* the reaction HCOOH* → HCO* + OH* on Ru(0001) precovered with 1.9 (EtCp) per nm², 1.59 nm² cell: harmonic transition-state theory on optB88-vdW//rev-vdW-DF2 (remark: the same calculation in rev-vdW-DF2 missed its lab check on clean surfaces' barriers; an adsorbed state may be short-lived) log₁₀(k_−1/s⁻¹), reverse step, per site with θ = 1 for each reacting adsorbate, T = 300 °C 6.8
* the reaction CHOH* → HCO* + H* on Si-terminated tetragonal WSi2(112): harmonic transition-state theory on RPBE//rev-vdW-DF2 log₁₀(k_−1/s⁻¹), reverse step, per site with θ = 1 for each reacting adsorbate, T = 300 °C 3.1
* H* + TaHCl4* → H2* + TaCl4* on Al-terminated Al3Ta(110): harmonic transition-state theory on RPBE//rev-vdW-DF2 (remark: the program warned about an electronic state) log₁₀(k_−1/s⁻¹), reverse step, per site with θ = 1 for each reacting adsorbate, T = 300 °C -0.9
* *SiIN(CH3)2 → *N(CH3)2 + *SiI on the Si-terminated (10-12) facet of NbSi2: harmonic transition-state theory on rev-vdW-DF2 (remark: this method missed its lab check on barriers; a pose with a barely broken bond is lower) log₁₀(k_−1/s⁻¹), reverse step, per site with θ = 1 for each reacting adsorbate, T = 300 °C 7.0
* reaction Co(CH3C(CH2)CH3)(tmeda)Cl* → Co(tmeda)Cl* + CH3C(CH2)CH3* on Al/Co-terminated CoAl(110), tmeda: tetramethylethylenediamine: harmonic transition-state theory on r2SCAN+rVV10//rev-vdW-DF2 (remark: the same calculation in rev-vdW-DF2 missed its lab check on barriers; the energy of spin polarization is rev-vdW-DF2's; may be too high, as its change with spin is borrowed; the barrier may be far too high, as the path may not begin at the reactant's lowest pose; no saddle, as the path falls straight to the products; the slab's lower magnetic state isn't used; further bonds break past the saddle) log₁₀(k_−1/s⁻¹), reverse step, per site with θ = 1 for each reacting adsorbate, T = 300 °C -1.6
* reaction AlH2(Cp)* → AlH(Cp)* + H* on Al-terminated γ-TiAl(110): harmonic transition-state theory on r2SCAN+rVV10//rev-vdW-DF2 (remark: the same calculation in rev-vdW-DF2 missed its lab check on barriers; the saddle has no imaginary mode on a rigid slab; the path may not begin at the reactant's pose; the slab's lower magnetic state isn't used) log₁₀(k_−1/s⁻¹), reverse step, per site with θ = 1 for each reacting adsorbate, T = 300 °C 7.6, reactive sticking coefficient at 300 °C (log10) 0.0
* the reaction SiClOC(CH3)(CHC(CH3)(O))* → acac* + SiCl* on Sc/Si-terminated ScSi(010) (axes c < a < b), acac: acetylacetonate: harmonic transition-state theory on rev-vdW-DF2 (remark: this method missed its lab check on barriers; the program warned about an electronic state; a bond is so stretched that an adsorbate may be little more than its pieces; the path may rise further; only an estimate, as no saddle converged; further bonds break past the saddle) log₁₀(k_−1/s⁻¹), reverse step, per site with θ = 1 for each reacting adsorbate, T = 300 °C 6.6
* Al(CH3)3* + ScI3* -> Al(CH3)3I* + ScI2* on Al/Sc-terminated Al3Sc (111): harmonic transition-state theory on optB88-vdW//rev-vdW-DF2 (remark: the same calculation in rev-vdW-DF2 missed its lab check on barriers; an adsorbate has partly split; the saddle is only one stage's, and another may be higher; a lower minimum than the products' lies just after the saddle; DFT didn't follow the whole path) log₁₀(k_−1/s⁻¹), reverse step, per site with θ = 1 for each reacting adsorbate, T = 300 °C 13.1
* dissociation step CCHCHCHC(ad) → CHCHCHC(ad) + C(ad) on a C54-TiSi2(131) slab terminated by Si and Ti atoms (lattice constants a < b < c): harmonic transition-state theory on r2SCAN+rVV10//rev-vdW-DF2 (remark: the same calculation in rev-vdW-DF2 missed its lab check on barriers; the surface itself rearranges) log₁₀(k_−1/s⁻¹), reverse step, per site with θ = 1 for each reacting adsorbate, T = 300 °C -1.2
* surface reaction WBr5(ads) + Al(ads) → WBr4(ads) + AlBr(ads) on W(110): harmonic transition-state theory on rev-vdW-DF2 (remark: this method missed its lab check on barriers; the saddle has no imaginary mode on a rigid slab; close to its periodic image, so may depend on the cell's size; further bonds break past the saddle) log₁₀(k_−1/s⁻¹), reverse step, per site with θ = 1 for each reacting adsorbate, T = 300 °C 5.7
* reaction Al(acac)Cl2* → Al(acac)Cl* + Cl* on Al-terminated θ-CuAl2(001), acac: acetylacetonate: harmonic transition-state theory on RPBE//rev-vdW-DF2 (remark: the surface itself rearranges) log₁₀(k_−1/s⁻¹), reverse step, per site with θ = 1 for each reacting adsorbate, T = 300 °C 9.0
* SiBrI2(a) → SiI2(a) + Br(a) on the Si-terminated (112) face of the tetragonal polymorph of MoSi2: harmonic transition-state theory on RPBE//rev-vdW-DF2 (remark: a pose with a barely broken bond is lower; the surface itself rearranges) log₁₀(k_−1/s⁻¹), reverse step, per site with θ = 1 for each reacting adsorbate, T = 300 °C 5.4
* the reaction CH3* → CH2* + H* on Si-terminated TaSi2(10-12): harmonic transition-state theory on rev-vdW-DF2 (remark: this method missed its lab check on barriers; the surface itself rearranges) log₁₀(k_−1/s⁻¹), reverse step, per site with θ = 1 for each reacting adsorbate, T = 300 °C 7.9
* splitting of surface-bound Mo(NH3)F into surface-bound Mo(NH3) and one fluorine adatom on the (001) face of beta-Mo2N terminated by molybdenum and nitrogen: harmonic transition-state theory on RPBE//rev-vdW-DF2 (remark: a lower minimum than the products' lies just after the saddle) log₁₀(k_−1/s⁻¹), reverse step, per site with θ = 1 for each reacting adsorbate, T = 300 °C 8.2
* reaction Ni(tmeda)Cl* + AlH(CH3)2Cl* → Ni(tmeda)(CH3)Cl* + AlH(CH3)Cl* on Al/Ni-terminated NiAl(110), tmeda: tetramethylethylenediamine: harmonic transition-state theory on r2SCAN+rVV10//rev-vdW-DF2 (remark: the same calculation in rev-vdW-DF2 missed its lab check on barriers; a bond is so stretched that an adsorbate may be little more than its pieces; only an estimate, as no saddle converged; further bonds break past the saddle) log₁₀(k_−1/s⁻¹), reverse step, per site with θ = 1 for each reacting adsorbate, T = 300 °C 2.0
* acac_ad + CH3CH2OH_ad → Hacac_ad + CH3CH2O_ad on the (111) surface of Rh, Hacac: acetylacetone (enol), acac: acetylacetonate: harmonic transition-state theory on r2SCAN+rVV10//rev-vdW-DF2 (remark: the same calculation in rev-vdW-DF2 missed its lab check on barriers; the slab's lower magnetic state isn't used) log₁₀(k_−1/s⁻¹), reverse step, per site with θ = 1 for each reacting adsorbate, T = 300 °C 11.0
* the reaction NH3* + O* → NH2* + OH* on N/Ti-terminated TiN(100): harmonic transition-state theory on rev-vdW-DF2 (remark: this method missed its lab check on barriers; no saddle was found on the path) log₁₀(k_−1/s⁻¹), reverse step, per site with θ = 1 for each reacting adsorbate, T = 300 °C 13.1
* the reaction Ru(chd)(CO)3* → Ru(cyclo[CH2CHCHCHCHCH])(CO)3* + H* on Al-terminated RuAl(100), chd: 1,3-cyclohexadiene: harmonic transition-state theory on r2SCAN+rVV10//rev-vdW-DF2 (remark: the same calculation in rev-vdW-DF2 missed its lab check on barriers; the barrier may be too low, as DFT didn't follow the whole path) log₁₀(k_−1/s⁻¹), reverse step, per site with θ = 1 for each reacting adsorbate, T = 300 °C 4.9, reactive sticking coefficient at 300 °C (log10) -0.4
* Si2H6* → SiH3SiH2* + H* on Mo(110) precovered with 2.9 (CH3)3CN/nm², surface cell area 1.75 nm²: harmonic transition-state theory on rev-vdW-DF2 (remark: this method missed its lab check on clean surfaces' barriers; an adsorbed state may be short-lived; the saddle is mainly another motion than the bond's breaking) log₁₀(k_−1/s⁻¹), reverse step, per site with θ = 1 for each reacting adsorbate, T = 300 °C -13.3
* reaction step RhCl(CO)2* + Al(CH3CH(CH2)CH3)2* → Rh(CO)2* + Al(CH3CH(CH2)CH3)2Cl* on RhAl(110) with both Al and Rh in the terminating layer: harmonic transition-state theory on optB88-vdW//rev-vdW-DF2 (remark: the same calculation in rev-vdW-DF2 missed its lab check on barriers; an adsorbate has partly split) log₁₀(k_−1/s⁻¹), reverse step, per site with θ = 1 for each reacting adsorbate, T = 300 °C 2.8
* dissociation of adsorbed SiClN(C(CH3)(NCH(CH3)2))(CH(CH3)2) into adsorbed iPr-amd and adsorbed SiCl on Ni/Si-terminated NiSi(111), iPr-amd: N,N'-diisopropylacetamidinate: harmonic transition-state theory on r2SCAN+rVV10//rev-vdW-DF2 (remark: the same calculation in rev-vdW-DF2 missed its lab check on barriers) log₁₀(k_−1/s⁻¹), reverse step, per site with θ = 1 for each reacting adsorbate, T = 300 °C -2.3
* Si2H6* → SiH3SiH2* + H* on Co/Si-terminated CoSi2(110): harmonic transition-state theory on RPBE//rev-vdW-DF2 (remark: a bond is so stretched that an adsorbate may be little more than its pieces; it probably has a faster way to split; no saddle was found on the path; a reactant or product has no intact minimum; further bonds break past the saddle) log₁₀(k_−1/s⁻¹), reverse step, per site with θ = 1 for each reacting adsorbate, T = 300 °C 4.1
* BN* dissociation to B* and N* on the Al-terminated Al3Ti(110) surface: harmonic transition-state theory on RPBE//rev-vdW-DF2 (remark: the surface itself rearranges) log₁₀(k_−1/s⁻¹), reverse step, per site with θ = 1 for each reacting adsorbate, T = 300 °C 9.4
* scission of SiCH2CHCH2* into CH2CHCH2* and Si* on the (100) face of the δ phase of Ni2Si terminated by Ni (axes b < a < c): harmonic transition-state theory on RPBE//rev-vdW-DF2 (remark: the surface itself rearranges) log₁₀(k_−1/s⁻¹), reverse step, per site with θ = 1 for each reacting adsorbate, T = 300 °C 3.8
* reaction vtms* → Si(CH3)2(CHCH2)* + CH3* on Cu(111), vtms: vinyltrimethylsilane, SiC5H12: harmonic transition-state theory on RPBE//rev-vdW-DF2 log₁₀(k_−1/s⁻¹), reverse step, per site with θ = 1 for each reacting adsorbate, T = 300 °C 2.1, reactive sticking coefficient at 300 °C (log10) -27.1
* the reaction AlH2(acac)* → AlH(acac)* + H* on Ni(111), acac: acetylacetonate: harmonic transition-state theory on r2SCAN+rVV10//rev-vdW-DF2 (remark: the same calculation in rev-vdW-DF2 missed its lab check on barriers) log₁₀(k_−1/s⁻¹), reverse step, per site with θ = 1 for each reacting adsorbate, T = 300 °C 6.3, reactive sticking coefficient at 300 °C (log10) 0.0
* elementary step cyclo[C(CH2CH3)(SiH3)CHCHCHCH]_ads → cyclo[C(CH2CH3)(SiH2)CHCHCHCH]_ads + H_ads at the Si-terminated NiSi2(111) surface: harmonic transition-state theory on RPBE//rev-vdW-DF2 log₁₀(k_−1/s⁻¹), reverse step, per site with θ = 1 for each reacting adsorbate, T = 300 °C 3.7, reactive sticking coefficient at 300 °C (log10) -14.5